First-principles data

[DFT-PBEsol] Y2AuZn [Fm-3m]: length of lattice vector a = 7.075 Å, D_calc = 8.254 g/cc, mean distance to the closest neighbouring atom = 3.064 Å
[rev-vdW-DF2] PbSnSeTe [P4/nmm], +1.5% (001) biaxial strain: length of lattice vector a = 4.493 Å, c-axis lattice parameter = 12.55 Å, D_calc = 6.981 g/cc, mean distance to the closest neighbouring atom = 3.052 Å, smallest first-neighbour distance of lead = 3.127 Å, longest Pb–X distance (X = first-shell neighbor) = 3.196 Å
[DFT-HSE06] Cu3TaS3Te [R3m]: length of lattice vector a = 8.183 Å, c-axis lattice parameter = 9.438 Å, D_calc = 5.419 g/cc, mean distance to the closest neighbouring atom = 2.354 Å, smallest first-neighbour distance of tellurium = 2.632 Å, longest Te–X distance (X = first-shell neighbor) = 2.643 Å
[DFT-PBEsol] Sn2Cu2Te3 [P21/c]: length of lattice vector a = 6.558 Å, cell parameter along the b axis = 8.568 Å, c-axis lattice parameter = 7.124 Å, D_calc = 7.305 g/cc, mean distance to the closest neighbouring atom = 2.699 Å, β angle of the conventional unit cell = 121.9 deg
[DFT-r2SCAN] Ti2ZrPb3O9 [Pm], under uniaxial strain of +0.8% in the [001] direction: length of lattice vector a = 5.824 Å, cell parameter along the b axis = 3.972 Å, c-axis lattice parameter = 9.055 Å, D_calc = 7.810 g/cc, mean distance to the closest neighbouring atom = 2.025 Å, smallest first-neighbour distance of zirconium = 1.966 Å
[DFT-r2SCAN] MoReVNbB4 [Amm2], -0.5% (100) biaxial strain: length of lattice vector a = 12.30 Å, cell parameter along the b axis = 3.136 Å, c-axis lattice parameter = 8.361 Å, D_calc = 9.663 g/cc, mean distance to the closest neighbouring atom = 2.052 Å, smallest first-neighbour distance of rhenium = 2.270 Å
[r2SCAN+D3(BJ)] ScSe3 [Cmcm], under uniaxial strain of +2.4% in the [010] direction: length of lattice vector a = 3.781 Å, cell parameter along the b axis = 23.95 Å, c-axis lattice parameter = 3.782 Å, D_calc = 5.466 g/cc, mean distance to the closest neighbouring atom = 2.736 Å, smallest first-neighbour distance of scandium = 2.797 Å
[DFT-r2SCAN] Al4Cu2AsPSe4 [C222]: length of lattice vector a = 5.548 Å, cell parameter along the b axis = 16.84 Å, c-axis lattice parameter = 5.549 Å, D_calc = 4.207 g/cc, mean distance to the closest neighbouring atom = 2.396 Å
[DFT-PBEsol] ZnCu2Mn [P4/mmm], -1.5% (001) biaxial strain: length of lattice vector a = 2.610 Å, c-axis lattice parameter = 7.071 Å, D_calc = 8.527 g/cc, mean distance to the closest neighbouring atom = 2.555 Å, smallest first-neighbour distance of manganese = 2.554 Å, longest Mn–X distance (X = first-shell neighbor) = 2.610 Å
[DFT-PBEsol] Al2PdFe2B2 [Cmmm]: length of lattice vector a = 2.876 Å, cell parameter along the b axis = 17.90 Å, c-axis lattice parameter = 2.815 Å, D_calc = 6.729 g/cc, mean distance to the closest neighbouring atom = 2.129 Å, smallest first-neighbour distance of palladium = 2.632 Å
[DFT-PBEsol] Co5Pd [P4/mmm], -1.5% biaxial strain in the (110) plane: length of lattice vector a = 2.541 Å, c-axis lattice parameter = 10.24 Å, D_calc = 10.08 g/cc, mean distance to the closest neighbouring atom = 2.411 Å, smallest first-neighbour distance of palladium = 2.541 Å, longest Pd–X distance (X = first-shell neighbor) = 2.629 Å
[DFT-r2SCAN] GaAlSc5N7 [R3m], -1% (0001) biaxial strain: length of lattice vector a = 3.091 Å, c-axis lattice parameter = 53.53 Å, D_calc = 4.718 g/cc, mean distance to the closest neighbouring atom = 2.182 Å, smallest first-neighbour distance of aluminum = 2.109 Å, longest Al–X distance (X = first-shell neighbor) = 2.111 Å